First-principles data

α-Al2O3 (space group R-3c), Zn on Al's site next to interstitial H, charge -1, spin 1/2, about C3 symmetry
functional: DD-PBE0 on HSE06 geometries
remark: this charge is never the stable one
total net spin on aluminum atoms: 0.00 electrons
total net spin on hydrogen atoms: 0.65 electrons
total net spin on oxygen atoms: 0.33 electrons
total net spin on zinc atoms: 0.03 electrons